{"compound": "triclinic ZnCdMgSe2S", "space_group": "P1", "method": "r²SCAN+D3(BJ)", "remark": "doubtful: it includes the strain energy of another functional's geometry", "energy of mixing from MgCdZnSe3 and MgCdZnS3 in the Cm structure [meV/atom]": 0.038}